First-principles data

bare Mo(110), Hf atom (in C6H18HfN3; bonded to 3 N, and to 2 Mo of the surface) of the adsorbed product of the step Hf(NMe2)4 → Hf(NMe2)3* + NMe2*, coverage 0.89 per nm² / RPBE ΔSCF on r²SCAN+rVV10 geometries (remark: not checked against measurements; the product may have lower forms; less sure for a transition metal in a compound) / core-level Hf 4f7/2 binding-energy shift (relative to Hf bonded to 4 N in gaseous Hf(NMe2)4, after adding the adsorbate-free surface's work function) -0.70 eV
peroxide defect formed by hole self-trapping (charge state +2) in amorphous In-Ga-Zn-O (In:Ga:Zn = 1:1:4), within a few angstroms of one oxygen site at the valence band top, originally bonded to zinc at 1.86 and 1.89 Å and indium at 1.97 Å, Fermi level at the conduction band bottom, relative to the film without the defect / HISS (remark: a learned potential made the glass; not checked against measurements, and a related check on crystals missed; one site in one model) / formation energy (charge +2) 4.94 eV
WCl₅ + H → WCl₄ + HCl reaction with all species adsorbed on W(110) / r²SCAN+rVV10//rev-vdW-DF2 (remark: this method puts whole depositions too far uphill) / reaction energy (each species adsorbed separately) 1.68 eV
unpassivated, adsorbate-free Si(001) surface, 2×1, reaction C2H2(g) → C2H2* (addition to dangling bonds; one C atom bonds to each site) at the two atoms of one dimer (bare Ge and bare Ge), 2.36 nm² slab cell / RPBE//r²SCAN+rVV10 (remark: not checked against measurements) / adsorption energy before reaction (negative if bound) -0.09 eV / reaction energy (from the separated reactants to the product) -1.24 eV
gas-phase ligand exchange Al(CH3)2Cl + Al(CH3)2Cl → Al(CH3)Cl2 + Al(CH3)3 / ωB97X-D3(BJ) / reaction entropy at 298 K and 1 bar -9.1 J/(mol K) / zero-point contribution to the reaction enthalpy -0.8 kJ/mol
bare NiAl(110), surface Al atom (bonded to 6 Ni and 3 Al, and to N of the adsorbate; 0.2 Å above the adsorbate-free surface's top heavy atom) beside intact adsorbed SiH3(NMe2), coverage 1.08 per nm² / r²SCAN+rVV10 / shortest bond length Al-Ni 2.41 Å / longest bond length Al-Ni 2.64 Å / shortest bond length Al-Al 2.90 Å / longest bond length Al-Al 2.93 Å / bond length Al-N (to the adsorbate) 2.13 Å
amorphous TiO₂ with 4.1 OH per 100 Å² of surface, reaction O-H* + MoCl5 → O-MoCl4* + HCl, lateral cell area: 1.46 nm² / r²SCAN+rVV10 (remark: this method missed its lab check on barriers; one patch of a glass that a learned potential made) / transition-state energy (relative to the separated reactants) -0.98 eV
PO* dissociation to O* and P* on the Si-terminated Mo₃Si(110) surface / rev-vdW-DF2 (remark: this method missed its lab check; the saddle has no imaginary mode on a rigid slab) / activation barrier from the adsorbed reactant 0.18 eV
initially bare Al(110), after adsorbing 2.2 N per nm², reaction 1/2 N2(g) → N(surface), 0.90 nm² cell / rev-vdW-DF2//r²SCAN+rVV10 (remark: r2SCAN+rVV10 missed its lab check; a rebuilt layer, which a real surface needn't reach) / mean reaction energy (from zero up to this coverage) -1.49 eV / mean reaction energy (from 1.1 per nm² up to this coverage) -1.73 eV
gas-phase dissociative ionization e⁻ + Si(nPr)Cl2 → SiCl2⁺ + nPr + 2 e⁻ / CCSD(T)//ωB97X-D3(BJ) (remark: not checked against measurements) / thermochemical threshold energy at 0 K 11.53 eV
gas-phase dissociation Ru(C6H6)(cod)⁺ → Ru(C6H6) + cod⁺, cod: 1,5-cyclooctadiene / ωB97M-V//ωB97X-D3(BJ) (remark: not checked against measurements; the double hybrid and the other functionals disagree) / dissociation energy at 0 K 5.96 eV
amorphous ternary oxide containing gallium and zinc in a mole ratio of 1 to 1, O atom (bonded to 3 Ga; 2.38 Å from the defect) (the lower in coupling of 2 such) at interstitial H (charge -1; as a hydroxyl; nearest metals Ga at 2.4 Å, Zn at 2.4 Å, Ga at 2.7 Å, Ga at 2.8 Å and Ga at 2.8 Å) / HSE06 on r²SCAN geometries (remark: such values missed their lab check; a learned potential made the glass; metals trap two of the electrons, and in HSE06 such forms are almost never as stable as charge +1; includes a lasting rearrangement of the glass) / quadrupole coupling C_Q of ¹⁷O 4.84 MHz
gas-phase reaction CH3CH2CH2CH2CH3 → CH3CH2CH2CH2 + CH3 / a collision-limit estimate on PBE0-D3(BJ) with Lindemann falloff (remark: not checked against measurements) / log10 of an upper bound on the rate constant in s⁻¹ (300 °C, in 100 Pa of N2) -13.4
cubic cadmium sulfide [F4̄3m], CTB on (111), twin related by rotation about the plane normal, not by reflection / HSE06 on r²SCAN geometries / step in an electron's potential energy across the fault (going towards the cation face) 0.039 eV
InGaZnO₄ (amorphous), reaction In-O + H2O → In-OH + H-O of one molecule with one In-O bond, at one 2.09 Å bond picked as typical, with the attacked In bonded to 5 O, and the leaving O to 1 Ga, 1 Zn and 1 In at angles of 102° and 137° to the bond / rev-vdW-DF2 on r²SCAN+rVV10 geometries (remark: barely checked against measurements; a learned potential made the glass; other bonds change too; probably about 0.2 eV too low, to judge by coupled cluster on molecules; the search is unsure in glasses with a metal; includes the molecule's move from another atom, where it may react more easily; the attacked bond doesn't fully break) / activation barrier (from the molecule's lowest state beside the bond) 1.45 eV
gaseous BBr3(NCMe), name: (acetonitrile)tribromoboron / binary-encounter-Bethe (BEB) theory on Hartree-Fock orbitals with an ωB97M-V threshold (remark: not checked against measurements) / total electron-impact ionization cross section at 70 eV 20.0 Å² / total electron-impact ionization cross section at 100 eV 18.9 Å² / total electron-impact ionization cross section at 200 eV 14.4 Å² / total electron-impact ionization cross section at 500 eV 8.19 Å² / total electron-impact ionization cross section at 1000 eV 4.90 Å²
epsilon-Au₃In, r²SCAN geometry, a < c < b setting / HSE06 + Boltzmann transport with a constant mean free path (remark: not checked against measurements) / transverse orbital magnetoresistance Δρ/ρ (averaged over three axes, with field times mean free path at 100 T nm) 3.0 % / transverse orbital magnetoresistance Δρ/ρ (averaged over three axes, with field times mean free path at 1000 T nm) 51 % / longitudinal orbital magnetoresistance Δρ/ρ (averaged over three axes, with field times mean free path at 100 T nm) 1.4 % / longitudinal orbital magnetoresistance Δρ/ρ (averaged over three axes, with field times mean free path at 1000 T nm) 22 %
CH₃CC on the Al-terminated (110) surface of Al₃Ta / rev-vdW-DF2 / net Bader charge on the adsorbate -1.84 e / work function change on adsorption (one adsorbate per 1.4 nm²) -0.24 eV / highest harmonic wavenumber of the adsorbate 3015 cm-1
gas-phase dissociative electron attachment e⁻ + Ge(vinyl)4 → Ge(vinyl)3 + C2H3⁻ / ωB97M-V//ωB97X-D3(BJ) (remark: not checked against measurements) / thermochemical threshold energy at 0 K 2.96 eV
cubic zinc-blende ZnO with 33.3% of the cations substituted by Mg, fully relaxed, single Zn₃₂Mg₁₆O₄₈ SQS / r²SCAN+rVV10 (remark: not checked against measurements) / lattice constant a 4.541 Å
4H-silicon carbide, Ni in an interstitial position (Niᵢ), spin state with total moment 1 μB for defect charge +1 and 0 μB for defect charge 0 / HISS (remark: this method missed its lab check) / transition level above valence band (+1/0) 1.07 eV / transition level below conduction band (+1/0) 2.61 eV
amorphous SiO₂ slab with 4.1 Si-bound CH₃ groups per nm² of surface, etch step (*O)2Si(CH3)2 + H2O(g) → (*O)2Si(CH3)(OH) + CH4(g) (H2O replacing CH3), Si site with initial bond lengths Si-O 1.64, 1.65 Å and Si-C 1.84, 1.85 Å, breaking the 1.85 Å bond, 1.45 nm² cell / HSE06-D3(BJ)//r²SCAN+rVV10 with a CCSD(T) cluster correction (remark: not checked against measurements; may include the release of crowding strain; one patch of a glass that a learned potential made; one site of one small amorphous model) / reaction energy (from the separated reactants to the separated products) -1.19 eV / reaction energy (from the separated reactants to the adsorbed products, before desorption) -1.48 eV
gas-phase dissociative ionization e⁻ + SnMe(NMe2)3 → Sn(NMe2)3⁺ + CH3 + 2 e⁻ / PBE0-D3(BJ)//ωB97X-D3(BJ) (remark: not checked against measurements) / thermochemical threshold energy at 0 K 8.86 eV
gas-phase reaction ZrCl3(OMe) → ZrCl2(OMe) + Cl / r²SCAN-D4//PBE0-D3(BJ) (remark: not checked against measurements) / bond dissociation enthalpy at 298 K 488.9 kJ/mol
the reaction HCO* → CO* + H* on Si-terminated IrSi(011) (axes b < a < c) / harmonic transition-state theory on rev-vdW-DF2 (remark: this method missed its lab check on barriers) / log10 of the forward rate constant in s⁻¹ (200 °C) 4.3 / log10 of the forward rate constant in s⁻¹ (300 °C) 6.0 / log10 of the forward rate constant in s⁻¹ (400 °C) 7.2 / log10 of the backward rate constant in s⁻¹ (300 °C, per site at unit coverages) 3.4
WF₃* on Si-terminated t-WSi₂(112) / rev-vdW-DF2 (remark: some starts fell apart, so it may be short-lived) / shortest bond from adsorbate W to surface Si 2.51 Å / shortest bond from adsorbate W to surface W 3.30 Å / shortest bond from adsorbate F to surface Si 1.76 Å / longest W-F bond length within the adsorbate 2.30 Å
SiH₃N(CH₃)₂ adsorbed on the Si-terminated (112) surface of tetragonal MoSi₂ precovered with Si at 16.9 nm⁻², simulation cell of 1.24 nm² in the surface plane / rev-vdW-DF2 (remark: the surface itself rearranges; the layer has a lower arrangement that the search missed) / net Bader charge on the adsorbate -0.03 e / work function change on adsorption -1.31 eV / highest harmonic wavenumber of the adsorbate 3019 cm-1
F⁻-induced Si–Si bond scission in the silicon model cluster SiH₂(OH)–Si(SiH₃)₃ in water, microsolvated by 3 extra waters, 1 mol/L etchant, associative route / LC-ωPBE-D3(BJ)/SMD//B3LYP-D4 (remark: this method missed its lab check) / Gibbs energy of the product complex relative to the separated reactants (25 °C) -34.1 kJ/mol
dissociation of adsorbed CH₃N into CH₂N* and H* on Al-terminated Al₃Ti(110) / r²SCAN+rVV10//rev-vdW-DF2 (remark: not checked against measurements) / reaction energy (each species adsorbed separately) 0.57 eV
gas-phase fragmentation of the In(OAc)₂⁻ anion to In(OAc)⁻ and neutral OAc / ωB97M-V//ωB97X-D3(BJ) (remark: not checked against measurements) / dissociation energy at 0 K 4.60 eV
CH₃CH₂C(C)O + O → CH₃CHC(C)O + OH reaction with all species adsorbed on Ru(101̄5) / optB88-vdW//rev-vdW-DF2 (remark: the same calculation in rev-vdW-DF2 missed its lab check) / activation barrier from the separately adsorbed reactants 1.34 eV
LiNbO3-type lithium tantalate, C atom occupying a Ta lattice site (C_Ta), atoms exchanged with reservoirs of the pure elements / HSE06 (remark: a hybrid suits this metal reservoir poorly; not checked against measurements) / formation energy with Fermi level in mid gap 7.85 eV / most stable charge with Fermi level in mid gap -1 e / formation energy with Fermi level at valence band top (charge +3) 3.37 eV / formation energy with Fermi level at valence band top (charge -1) 10.59 eV